DFT results

cubic MgO [Fm-3m, no. 225], Na-on-Mg substitution, charge 0, spin 1/2, about Cs symmetry by PBEsol on HSE06 geometries (remark: HSE06, which gave the structure, may spread the hole too far; its structure isn't quite that of the measured centre) => net spin on all the Mg atoms -0.02 electrons, net spin on all the Na atoms 0.00 electrons, net spin on all the O atoms 1.02 electrons
baddeleyite (ZrO2), complex formed by a Nb-on-Zr substitution and a Mg-on-Zr substitution, charge -2, spin 1/2, about C1 symmetry by PBEsol on HSE06 geometries => net spin on all the Mg atoms 0.00 electrons, net spin on all the Nb atoms 0.64 electrons, net spin on all the O atoms 0.23 electrons, net spin on all the Zr atoms 0.14 electrons